Calculated properties

With GGA-PBEsol, we obtain for Ta_Hf in monoclinic HfO₂ in P2₁/c, No. 14 (charge state +1) a 5th shortest Ta–O interatomic distance of 2.08 angstrom, a spring constant along the line from tantalum to the 5th closest oxygen atom of 4.7 eV/Å², a 6th shortest Ta–O interatomic distance of 2.16 angstrom, a spring constant along the line from tantalum to the 6th closest oxygen atom of 2.0 eV/Å², a 7th shortest Ta–O interatomic distance of 2.18 angstrom and a spring constant along the line from tantalum to the 7th closest oxygen atom of -0.7 eV/Å².